Computed values

1. Co substituting for Mo at the coincidence interface of tetragonal MoSi2(110) with Si-terminated 3C-SiC(111), area per solute 0.71 nm², supercell with 4:9 surface cells, rotation angle 0.1°, in-plane strains in SiC of -2% and -2.3%: DFT-r2SCAN (remark: not checked against measurements; an idealized interface, with no sites tried inside the SiC) energy to move a solute from a substitutional site in bulk MoSi2 to the MoSi2 fracture surface (negative if bound) -2.32 eV
2. P substituting for Mo at the coincidence interface of tetragonal MoSi2(110) with Ru(0001), one solute atom per 1.24 nm², matched at 7:19 surface cells, rotated by 4.2°, Ru strained by 1.6% and 1.3%: DFT-r2SCAN (remark: not checked against measurements; an idealized interface, with no sites tried inside the Ru; the conductor would break within itself first) energy to move a solute from a substitutional site in bulk MoSi2 to the MoSi2 fracture surface (negative if bound) -4.80 eV